Computed values

r²SCAN predicts that the (110) facet of FeMn (Pm-3m) (film thickness 5.9 Å) (remark: doubtful: the cells may differ in a second way, such as a distortion that only some of them made, so their differences needn't come from the stated change) has a density of electronic states g(E) within roughly 0.2 eV on either side of the Fermi level of 0.918 states/eV per atom.

PBEsol predicts that the (11-20) facet of NiFe (R-3m) (film thickness 4.9 Å) has a density of electronic states g(E) within roughly 0.2 eV on either side of the Fermi level of 1.067 states/eV per atom, an electron spin polarization in an energy window around EF of -64.45 % and a maximum local spin moment of 2.924 Bohr magnetons.

PBEsol predicts that the (110) facet of ScCoSn (Fmmm) (film thickness 9.1 Å) has a density of electronic states g(E) within roughly 0.2 eV on either side of the Fermi level of 0.819 states/eV per atom.

PBEsol gives the (100) surface of CoCu4 (C2/m) (7.3 Å film) a density of electronic states g(E) within roughly 0.2 eV on either side of the Fermi level of 0.868 states/eV per atom, an electron spin polarization in an energy window around EF of -56.21 % and a maximum local spin moment of 1.544 Bohr magnetons.

PBEsol gives the (10-10) facet of NiZnSn2 (P-3m1) (film thickness 14.4 Å) a density of electronic states g(E) within roughly 0.2 eV on either side of the Fermi level of 0.438 states/eV per atom.

PBE predicts that the (010) surface of VPtNi (Imm2) (9.1 Å film) has a density of electronic states g(E) within roughly 0.2 eV on either side of the Fermi level of 1.331 states/eV per atom.

RPBE predicts that the (11-20) surface of CoCu (P-6m2) (8.6 Å film) has a density of electronic states g(E) within roughly 0.2 eV on either side of the Fermi level of 0.996 states/eV per atom, an electron spin polarization in an energy window around EF of -64.56 % and a maximum local spin moment of 1.830 Bohr magnetons.

PBEsol gives the (010) facet of ordered PtGe0.5Si0.5 (P21/m) (film thickness 3.6 Å) a density of electronic states g(E) within roughly 0.2 eV on either side of the Fermi level of 0.611 states/eV per atom.